r2SCAN gives RbNa$_2$BN$_2$ in #139 a hole mass (harmonic mean over directions) of 2.422 m_e.
HLE17 gives YVS$_4$ (yttrium vanadium sulfide) in #88 a theoretical band gap of 0.62 eV.
PET-OMat-S (machine-learned potential) gives Ga$_2$AlIn$_2$As$_5$ (gallium aluminum indium arsenide) in #160 a shear modulus (Hill average) of 31.59 GPa, a Young's modulus (Hill average) of 79.45 GPa, an elastic constant C11 of 100.0 GPa, an elastic constant C12 of 33.23 GPa, an elastic constant C13 of 27.55 GPa and an elastic constant C33 of 115.4 GPa.
r²SCAN+SOC predicts that ZrNiGeSi in Pmn21 has a volume of 15.0 Å³ per atom.